Simulation summary

amorphous InGaZnO4 of low density (5.24 g/cm³), Ga atom (bonded to 4 O; 3.32 Å from the defect) at an O vacancy holding two H (charge 0; as two H on metals; the missing O was bonded to 2 In and 2 Zn; nearest metals Zn at 2.1 Å, In at 2.2 Å, Zn at 2.6 Å, In at 3.2 Å and Ga at 3.4 Å) by r²SCAN (remark: such values missed their lab check; a learned potential made the glass; includes a lasting rearrangement of the glass) → ⁷¹Ga NMR quadrupolar coupling parameter C_Q 33.4 MHz, asymmetry parameter η of the electric field gradient tensor 0.26